Calculated properties

Formula  System  Method  d_min(O–P), q = 0 [Å]  d_min(O–Ga), q = -2 [Å]
zinc blende GaP  interstitial O atom  r²SCAN  1.60  2.05